Crystal  Symmetry  Case  Functional  Remark  Result  experiment
B8 BaO  -  -1.6% biaxial strain parallel to (112̄0)  G0W0+BSE  -  reflectance at 589 nm 14.30 %; refractive index at 589 nm 2.216  unstrained BaO (Fm-3m): refractive index 1.9 (at 589 nm)
Zr₂WSi₂  No. 127  +2.4% biaxial strain parallel to (001)  TM  -  reflectance at 589 nm 49.94 %; extinction coefficient at 589 nm 2.755; refractive index at 193 nm 2.119; extinction coefficient at 193 nm 2.607  -
CsRbLa₂O₄  No. 187  -  HSE06+BSE  -  reflectance at 589 nm 11.95 %; refractive index at 589 nm 2.057  -
Ir₄NiCu  No. 156  -  PBEsol  -  reflectance at 589 nm 68.15 %; refractive index at 589 nm 3.182; extinction coefficient at 589 nm 4.740; refractive index at 193 nm 1.114; extinction coefficient at 193 nm 1.836  -
FeNi₉Li₂  No. 123  -  PBEsol  -  reflectance at 589 nm 71.16 %; refractive index at 589 nm 2.232; extinction coefficient at 589 nm 4.528; refractive index at 193 nm 0.925; extinction coefficient at 193 nm 1.874  -
MnFe₆Al₅  No. 65  -  r²SCAN  doubtful  reflectance at 589 nm 49.74 %; refractive index at 589 nm 3.236; extinction coefficient at 589 nm 2.795; refractive index at 193 nm 2.063; extinction coefficient at 193 nm 1.805  -
Lu2O3  Cmcm  -3% biaxial strain in the (010) plane  HSE06+BSE  -  reflectance at 589 nm 12.98 %; refractive index at 589 nm 2.127  unstrained Lu2O3 (Ia-3): refractive index 1.9
PbSn₂ZnTe₄  No. 25  at a pressure of 0.5 GPa  r²SCAN  -  reflectance at 589 nm 53.64 %; refractive index at 589 nm 4.620; extinction coefficient at 589 nm 2.877; refractive index at 193 nm 1.259; extinction coefficient at 193 nm 1.882  -
KRuBi₂O₆  No. 146  -1.2% biaxial strain parallel to (0001)  PBEsol  -  reflectance at 589 nm 19.91 %; refractive index at 589 nm 2.186; extinction coefficient at 589 nm 0.876; refractive index at 193 nm 1.737; extinction coefficient at 193 nm 1.763  -
Mg₂Zr₂NiPdIn₂  No. 115  -  PBEsol  -  reflectance at 589 nm 47.99 %; refractive index at 589 nm 3.218; extinction coefficient at 589 nm 2.638; refractive index at 193 nm 1.257; extinction coefficient at 193 nm 2.367  -
ZnAl₂O₄  No. 141  using the ZnV₂O₄ cell parameters  HSE06+BSE  -  reflectance at 589 nm 8.862 %; refractive index at 589 nm 1.848  unstrained ZnAl2O4 (gahnite, Fd-3m): refractive index 1.8 (at 589 nm)
CoNi3Cu4  P4mm  -  OFR2  -  reflectance at 589 nm 68.22 %; refractive index at 589 nm 2.118; extinction coefficient at 589 nm 4.115; refractive index at 193 nm 1.145; extinction coefficient at 193 nm 1.918  -
Fe₆GaGe  No. 187  -3% biaxial strain parallel to (0001)  r²SCAN  -  reflectance at 589 nm 59.15 %; refractive index at 589 nm 3.163; refractive index at 193 nm 1.921  -
In₃AlP₂Sb₂  No. 156  (101̄0) biaxial strain, ε_∥ = +1%, ε_⊥ = 0  PBEsol  -  reflectance at 589 nm 41.47 %; refractive index at 589 nm 4.363; extinction coefficient at 589 nm 1.027; refractive index at 193 nm 0.865; extinction coefficient at 193 nm 2.279  -
AgAu  No. 51  -  r2SCAN-L  -  reflectance at 589 nm 85.95 %; refractive index at 589 nm 0.489; extinction coefficient at 589 nm 3.421; refractive index at 193 nm 1.203; extinction coefficient at 193 nm 1.184  -
TiIr  No. 51  -  PBEsol  -  reflectance at 589 nm 57.27 %; refractive index at 193 nm 1.076  -
AgCuSe₂  No. 14  -  TASK  -  reflectance at 589 nm 50.38 %; refractive index at 589 nm 1.674; extinction coefficient at 589 nm 2.519; refractive index at 193 nm 2.144; extinction coefficient at 193 nm 1.701  -
RuAl₂  No. 139  -  r²SCAN  -  reflectance at 589 nm 43.05 %; refractive index at 589 nm 4.622; extinction coefficient at 589 nm 0.925; refractive index at 193 nm 2.305; extinction coefficient at 193 nm 2.476  -
ZnGaNO  No. 29  -  AK13  doubtful  reflectance at 589 nm 13.69 %; extinction coefficient at 589 nm 0.002  -
Cr₃Ni  No. 223  +1% biaxial strain parallel to (001)  r2SCAN+rVV10  -  reflectance at 589 nm 71.20 %; refractive index at 589 nm 3.451; extinction coefficient at 589 nm 5.303; refractive index at 193 nm 0.837; extinction coefficient at 193 nm 2.402  -
MoS₃  No. 113  -  TASK  -  reflectance at 589 nm 60.36 %; refractive index at 589 nm 3.110; extinction coefficient at 589 nm 3.806; refractive index at 193 nm 1.002; extinction coefficient at 193 nm 1.276  -
V₇Si  No. 139  -  mTASK  -  reflectance at 589 nm 46.76 %; refractive index at 589 nm 3.033; extinction coefficient at 589 nm 2.554; refractive index at 193 nm 1.104; extinction coefficient at 193 nm 2.326  -
BaLaTi₂N₅  No. 123  +1.5% uniaxial deformation along [001], cell otherwise fixed  PBEsol  -  reflectance at 589 nm 28.65 %; refractive index at 589 nm 2.927; extinction coefficient at 589 nm 0.994; refractive index at 193 nm 2.062; extinction coefficient at 193 nm 1.248  -
BaCuZn₂  No. 63  -  LDA  -  reflectance at 589 nm 57.64 %; refractive index at 589 nm 1.888; extinction coefficient at 589 nm 3.080; refractive index at 193 nm 0.739; extinction coefficient at 193 nm 1.381  -